With PBEsol+D3, we obtain for Ba substituting for Sr in SrHg3 (P63/mmc) (25% Ba) a DOS within ~0.4 eV of EF of 0.526 states/eV per atom.

With r²SCAN, we obtain for the Sc_Zn^× defect (next to 3 Ca, 1 Mg, 4 Sc and 6 Zn) in rhombohedral Zn4Sc2MgCa (#166) (32-atom host supercell) an average displacement of first-nearest-neighbor atoms away from the defect site of 0.003 Å and a maximum atomic displacement in the host lattice of 0.400 Å.